{"formula": "LuBiSe3 (lutetium bismuth selenide)", "sg": "Cmc2_1", "xc": "vdW-DF3-opt2", "net spin moment [μB per atom]": 0.00}
{"formula": "Gd-Co-Be compound GdCo2Be2", "sg": "I4/mmm", "xc": "DFT-r2SCAN", "net spin moment [μB per atom]": 0.00}